Simulation summary

Al4MgSc5 (P4/mmm, no. 123)
functional: DFT-r2SCAN
Sc 3d contribution to N(E_F) in states per eV per Sc atom: 0.72
Al 3p contribution to N(E_F) in states per eV per Al atom: 0.13